First-principles data

formula  space group  functional  Fe orbital moment for magnetization along the c axis [Bohr magnetons]  Fe orbital magnetic moment (spin quantization axis along a) [Bohr magnetons]
V₃Fe₂Al₂  R3̄m  r2SCAN + SOC  0.029  0.038